- rearranged form of amorphous Si3N4 with NH2 and NH, then modified (added HF: 5.2 per nm²), recoil ejection of NH3 from the surface, kick along the outward normal to the group NH3 as a whole, which has no covalent bonds to the surface and whose N lies 2.21 Å below the highest atom, 1.16 nm² cell at 0 K: r2SCAN molecular dynamics (remark: not checked against measurements; a learned potential made the glass) outward kinetic energy left to the NH3 once it has escaped (estimated after a recoil of 0.9832 eV) 0.47 eV
- amorphous oxide of In and Zn in the atomic ratio 2:1, In atom (bonded to 6 O; 3.89 Å from the defect) at an O vacancy holding one H (charge +1; as H on metal; the missing O was bonded to 2 In and 2 Zn; nearest metals Zn at 2.2 Å, Zn at 2.3 Å, In at 2.3 Å, In at 2.6 Å and In at 3.0 Å): LAK on r2SCAN geometries (remark: such values missed their lab check, which had only other elements; a learned potential made the glass) quadrupole coupling C_Q of ¹¹⁵In 159 MHz
- ordered Mg0.5Zn0.5O (space group Pmc21, orthorhombic), C-for-O substitution, an ordered alloy, on the 2a site with 2 Mg + 2 Zn neighbours at a mean 1.98 Å, in the growth that favours it most, with chemical potentials relative to the elements of 0 eV for C and -3.28 eV for O: r2SCAN with HSE06 band edges (remark: the host itself is unstable; the chemical potentials are unsure; an unsure finite-size correction; not checked against measurements) formation energy with Fermi level at valence band top (charge +4) -2.06 eV, formation energy with Fermi level at valence band top (charge +3) -0.49 eV
- cubic indium sesquioxide, Mo–vacancy complex (Mo_In–Vac_In), on the In site with 6 O neighbours at a mean 2.18 Å and the In site with 6 O neighbours at a mean 2.19 Å, net spin 1 μB at charge +1 and 0 μB at charge 0: DFT-r2SCAN (remark: one charge is never the lowest (negative U); the host also self-traps holes; such barriers missed their lab check, and real ones can be far lower) classical capture barrier from the configuration-coordinate curves (hole capture at charge 0) 0.01 eV, Marcus capture barrier (hole capture at charge 0) 0.03 eV
- SiH2I(ads) → SiHI(ads) + H(ads) on CoSi2(110) with mixed Co/Si termination: RPBE//rev-vdW-DF2 activation barrier from the adsorbed reactant 0.16 eV
- I(ads) on TaSi2(10-12) (Si termination, N(CH3)2 precoverage 3.9 nm⁻²), 1.53 nm² cell: rev-vdW-DF2 (remark: this method missed its lab check on clean surfaces) adsorption energy (negative if bound) -2.44 eV
- amorphous Ga-Zn oxide (Ga:Zn = 1:5), O atom (bonded to 1 Ga and 2 Zn; 2.95 Å from the defect) at an O vacancy (charge 0; the missing O was bonded to 1 Ga and 3 Zn; nearest metals Ga at 1.6 Å, Zn at 1.7 Å, Zn at 2.6 Å, Zn at 2.8 Å and Ga at 3.2 Å): LAK on r2SCAN geometries (remark: such values missed their lab check; a learned potential made the glass) quadrupole coupling C_Q of ¹⁷O 4.15 MHz
- H-terminated Ge(111) (one H per surface Ge atom), etch step (*Ge)GeH2(OH) + H2O(g) → *GeH + GeH2(OH)2(g) (H2O breaking the last Ge-Ge back bond), 1.25 nm² cell: r2SCAN+rVV10 length of the new Ge-H bond in the product 1.54 Å
- unsupported 8-cation-layer Hf0.5Zr0.5O2 (011) slab cleaved from the centrosymmetric orthorhombic Pbcn phase, indexed on a 4.9 × 5.7 × 5.2 Å cell, Hf and Zr in alternate planes, with 3 H2O taken up on each face per 38 Å² cell: r2SCAN+rVV10 (remark: not checked against measurements) surface stress along the cell's 4.95 Å edge (positive if tensile) 1.36 N/m, surface stress perpendicular to the cell's 4.95 Å edge (positive if tensile) 1.26 N/m, magnitude of the shear surface stress along the cell's 4.95 Å edge 0.03 N/m
- CCCC(CF)O* → CCCC(C)O* + F* on Al/Cu-terminated θ-CuAl2(101): harmonic transition-state theory on optB88-vdW//rev-vdW-DF2 (remark: the same calculation in rev-vdW-DF2 missed its lab check on barriers; a lower minimum than the products' lies just after the saddle; the barrier may be far too high, as the top wasn't joined to the reactant; no saddle, as the path falls straight to the products) log10 of the backward rate constant in s⁻¹ (300 °C, per site at unit coverages) -10.2
- sandwich of m-phase HfO2(010) between molybdenum (110) slabs (oxygen content raised by 5.6 atoms per nm²), O atom (bonded to 4 Hf at 2.12 to 2.21 Å; 2.6 Å from the defect's centre; 4.2 Å into the monoclinic HfO2(010) from the electrode's outer plane) at N on O's site (4.5 Å into the monoclinic HfO2(010) from the electrode's outer plane) in a stack: PBEsol ΔSCF on r2SCAN geometries (remark: atoms' shifts narrowly missed their lab check; one small model of the interface; the oxide's binding energies are probably too high) core-level O 1s binding energy (from the Fermi level, calibrated to one measured line) 531.29 eV
- Si3N4 on polar-face GaN, N atom (bonded to 3 Ga at 1.81 to 1.88 Å; 3.0 Å from the defect's centre; 1.0 Å into the GaN from the interface at the N face (000-1) of GaN) at an N vacancy (charge +1; 3.3 Å into the GaN from the interface at the N face (000-1) of GaN) in a stack: DFT-HSE06 (remark: one small model of the interface) intrinsic-atomic-orbital (IAO) charge of N (ground state) -0.89 e
- the gas-phase dissociative ionization e⁻ + Pt(NH2)(acac) → Pt(NH2) + acac⁺ (rearranged) + 2 e⁻, acac: acetylacetonato: r2SCAN-D4//ωB97X-D3(BJ) (remark: not checked against measurements) thermochemical threshold energy at 0 K 12.11 eV
- amorphous oxide of Ga and Zn in the atomic ratio 2:1, O atom (bonded to 2 Ga and 1 Zn; 3.46 Å from the defect) at interstitial H (charge -1; as a hydroxyl; nearest metals Ga at 2.2 Å, Ga at 2.2 Å, Zn at 2.4 Å, Ga at 2.9 Å and Ga at 3.1 Å): HSE06 on r2SCAN geometries (remark: such values missed their lab check; a learned potential made the glass; metals trap two of the electrons) quadrupole coupling C_Q of ¹⁷O 4.87 MHz
- interstitial Au atom in amorphous hydrogenated silicon nitride, a-SiN:H, containing 20 at.% H, Fermi level at mid-gap: r2SCAN+rVV10 on r2SCAN geometries (remark: not checked against measurements; the glass is a bond-switching model; no lower charge was tried) most stable charge state -1 e
- rutile (titania), Al–F complex (Al_Ti–F_O), charge -1, spin 1/2, about C1 symmetry, nucleus: Ti with 6 O at 1.88 to 2.06 Å, 2.89 Å from the atom with the most spin: r2SCAN on HSE06 geometries (remark: hardly checked against measurements for such a metal; the orbital term is left out, and may be large; in a test radical the isotropic part was over 25% off the all-electron value) axial ⁴⁷Ti hyperfine coupling b (A∥ = a + 2b) 1.64 MHz
- (101) surface of α-cristobalite SiO2 with 4.9 Q³ silanols/nm², band of the C-O stretch of O bonded to C and Hf (mixed with the rock of CH3 bonded to C; the higher in wavenumber of 2 such; one mode per cell) at the reacting site after the step O-HfCl3* + iPrOH → O-HfCl2(OiPr)* + HCl (earlier: HfCl4 binds at O-H and loses Cl as HCl), 1.6 nm² cell: r2SCAN+rVV10 (remark: the product may have lower forms) mean length of the stretching bonds 1.421 Å, Cartesian force constant between the bond's two atoms (along the bond) 16.0 eV/Å², share of the named motion in the band 52 %
- N vacancy with added O near the SiO2/Si3N4 interface, 0.7 Å into the amorphous Si3N4 from interface 1: DFT-HSE06 (remark: one site in one model; not checked against measurements) binding energy (positive if bound) relative to a free O atom (charge 0 before and after) 7.79 eV, binding energy (positive if bound) relative to a free O atom (charge -1 before and after) 7.44 eV, binding energy (positive if bound) relative to a free O atom (Fermi level at the CBM of amorphous Si3N4) 7.44 eV
- trimethylindium adsorbed on clean IrO2(110), coverage 0.83 per nm², reacted: split into InCH3 (on Ir and O), CH3 (on O) and CH3 (on Ir), 2 In-C bonds opened: r2SCAN+rVV10 (remark: distant slab atoms move, so it may depend on the cell's size; the thin slab distorts) shortest bond from adsorbate In to surface Ir 2.60 Å, shortest bond from adsorbate In to surface O 2.21 Å, shortest bond from adsorbate C to surface Ir 2.05 Å, shortest bond from adsorbate C to surface O 1.41 Å
- intragranular diffusion of W in bulk Ru: DFT-PBEsol (remark: the same calculation in r2SCAN missed its lab check) activation energy including any defect formation 5.56 eV
- H-terminated Si(111) (one H per surface Si atom), etch step (*Si)3Si(OH) + H2O(g) + NH3(g) → (*Si)2Si(OH)2 + *SiH + NH3(g) (H2O breaking the Si-Si back bond, with NH3 as the proton's relay), 1.15 nm² cell: HSE06-D3(BJ)//r2SCAN+rVV10 with a ωB97M-V cluster correction (remark: not checked against measurements) co-adsorption energy of both molecules before reaction (negative if bound) -0.89 eV, reaction energy (from the separated reactants to the separated products) -0.23 eV, reaction energy (from the separated reactants to the adsorbed products, before desorption) -0.41 eV, desorption energy of the gaseous product 0.18 eV
- single V atom adsorbed on Hf(0001): RPBE (remark: the same calculation in r2SCAN+rVV10 missed its lab check on metal adatoms; the slab's magnetism may be an artefact) adsorption energy from the free atom (negative if bound) -3.641 eV
- wurtzite aluminium nitride (space group P63mc, hexagonal), Ge–Y complex (Ge_Al–Y_Al), charge +1, atom: N with 1 Ge at 1.84 Å, 2 Al at 1.88 to 1.90 Å and 1 Y at 2.19 Å, 1.8 Å from the defect: PBEsol ΔSCF on r2SCAN geometries (remark: such values missed their lab check) core-level N 1s binding-energy shift (relative to the perfect crystal) 0.68 eV
- O interstitial in amorphous In-Ga-Zn-O (In:Ga:Zn = 4:2:3), at a site where it rests at charge 0 as a peroxide ion, with O bonded to In at 2.14 Å, In at 2.25 Å, In at 2.34 Å, and O bonded to In at 2.15 Å: DFT-r2SCAN (remark: a learned potential made the glass; not checked against measurements, and a related check on crystals missed; the RPA puts such levels lower in energy; one site in one model; includes a lasting rearrangement of the glass) transition level below conduction band (0/-2) 0.44 eV